- HfZr2TiO8 (Pm): PBEsol average bond length from Zr to its 5 closest atoms 2.029 Å